surface reaction Zn(C₂H₅)(ads) + H(ads) → Zn(ads) + C₂H₆(ads) on Ru(0001); r²SCAN+rVV10//rev-vdW-DF2 (remark: the same calculation in rev-vdW-DF2 missed its lab check); transition-state energy relative to the separately adsorbed reactants 1.35 eV
dissociative (e,2e) reaction of gas-phase RhOCl leading to neutral RhO and the Cl⁺ ion; B2GP-PLYP-D3(BJ)//ωB97X-D3(BJ) (remark: not checked against measurements); thermodynamic energy threshold E_thr at 0 K 16.14 eV
a 3-atom Rh cluster on bare α-MoO3(010), lowest form found, unreacted with the surface; rev-vdW-DF2 (remark: the same calculation in r2SCAN+rVV10 missed its lab check); binding energy per atom relative to isolated adatoms (positive = bound) 0.36 eV; E_form per atom (vs. bulk metal) 1.99 eV; binding energy per atom relative to free atoms (positive = bound) 4.12 eV
alpha-quartz silica, silver dopant on a silicon site (AgSi), charge 0, spin 1/2, about C2 symmetry, nucleus: O with 2 Si at 1.61 Å, 2.57 Å from the atom with the most spin, mean of 2 alike; PBEsol on HSE06 geometries (remark: HSE06, which gave the structure, may spread the hole too far); isotropic ¹⁷O HFCC -5.10 MHz; ¹⁷O dipolar hyperfine coupling T (A∥ = a_iso + 2T) -3.53 MHz; nuclear quadrupole coupling constant of ¹⁷O -5.05 MHz; ∫(ρ↑ − ρ↓) dV over the atom's Voronoi cell 0.021 electrons
Zr–O scission reaction between H₃PO₄ and a water-solvated zirconium silicate cluster (Zr(OH)₃-OSi(OH)₃), 3 additional explicit water molecules, 1 M etchant, pathway in which the metal first binds the incoming group; ωB97M-V/SMD//B3LYP-D4 (remark: this method missed its lab check; includes the metal's uptake of water; the metal may hold too few waters; forms with a further bridge, which can be much lower, were left out); Gibbs free energy of the reactant complex relative to the separated reactants at 25 °C -65.2 kJ/mol; Gibbs free energy of the first transition state (Zr-O bond formation) relative to the separated reactants at 25 °C -25.1 kJ/mol; ΔG of the first intermediate (bond unbroken, new non-aqua ligand on the metal) vs. separated reactants at 25 °C -81.7 kJ/mol; Gibbs free energy change at 25 °C from the separated reactants to the second intermediate, with the bond intact and a new non-water ligand on the metal center -45.0 kJ/mol; ΔG(TS3, Zr–O cleavage) vs. separated reactants at 25 °C -30.7 kJ/mol; ΔG_PC relative to isolated reactants (T = 25 °C) -50.4 kJ/mol
Al₂O₃ bulk (space group R-3c), etch reaction 1/2 Al2O3(s) + 3 HCl(g) + 2 NH3(g) → AlCl3(NH3)2(g) + 1.5 H2O(g); ωB97M-V//r²SCAN+rVV10 (remark: only r2SCAN+rVV10 has a lab check's verdict); overall reaction energy per atom removed -1.03 eV
polar orthorhombic (Pca21) ZrO₂ with Sc on 6.25% of the cation sites and V on 6.25% of the cation sites, 0 GPa, Zr₂₈Sc₂V₂O₆₄ quasirandom supercell, single configuration; DFT-PBEsol; ε_r^S (static, mean) 36.2; static dielectric constant for E ∥ a (long axis), clamped cell 31.6; low-frequency dielectric constant along [010], clamped cell 35.6; static k value along the polar c axis at fixed strain 41.4
amorphous Si3N4 with 4.3 NH2 and 4.3 NH per nm², reaction RuCpEt(CO)2 → Ru(C5H5)Et(CO)* + CO (RuCpEt(CO)2 = dicarbonyl(cyclopentadienyl)(ethyl)ruthenium) at a full inhibitor layer of acetic acid (bound by AcOH + NH2* → C2H3O2* + NH3; 4.3 per nm²), 1.16 nm² cell; optB88-vdW//r²SCAN+rVV10 (remark: not checked against measurements; its edge-sharing tetrahedra may be unusually reactive; one patch of a glass that a learned potential made; the slab has a lower form); E(adsorbed products) − E(separated reactants) 2.03 eV; ΔE_rxn (separated reactants → separated products) 2.08 eV